First-principles data

[PBEsol on r2SCAN+rVV10 geometries] wurtzite-phase AlN (0001) layer between two grounded Ru (0001) contacts, 8 cation planes thick, hcp Ru strained to fit the film, abrupt single-domain model, with 2/3 N added for each outermost cation at its top interface, polarized away from the top interface (remark: the same calculation in HSE06 missed its lab check): Schottky barrier for electrons Φ_Bn (P away from the contact) = 1.38 eV, φ_Bn at the interface where P points from the film into the electrode = 2.65 eV, φ_Bp at the interface where P points from the electrode into the film = 2.87 eV, hole Schottky barrier height with polarization pointing toward the interface = 1.60 eV
[RPBE on r2SCAN+rVV10 geometries] a shorted capacitor of polar (Pca21) HfO2 (111) between Ru(0001) electrodes, 6 cation planes thick, hcp Ru strained to fit the film, abrupt single-domain model, polarization counted from cubic fluorite, with 1 O removed for each outermost cation at its top interface, polarized toward the top interface (remark: the same calculation in HSE06 missed its lab check): Schottky barrier for electrons Φ_Bn (P away from the contact) = 1.83 eV, φ_Bn at the interface where P points from the film into the electrode = 1.49 eV, φ_Bp at the interface where P points from the electrode into the film = 2.68 eV, hole Schottky barrier height with polarization pointing toward the interface = 3.01 eV
[PBEsol with a finer k-mesh on r2SCAN+rVV10 geometries] Rh(111)/Pca2_1-Hf0.5Zr0.5O2(111)/Rh(111) junction in short circuit, 6 cation planes thick, ordered alloy, fcc Rh strained to fit the film, abrupt single-domain model, polarization counted from cubic fluorite, with 1/2 O removed and 1/2 N added for each outermost cation at its top interface, polarized toward the top interface (remark: the same calculation in HSE06 missed its lab check): Schottky barrier for electrons Φ_Bn (P away from the contact) = 1.74 eV, φ_Bn at the interface where P points from the film into the electrode = 1.50 eV, φ_Bp at the interface where P points from the electrode into the film = 2.28 eV, hole Schottky barrier height with polarization pointing toward the interface = 2.53 eV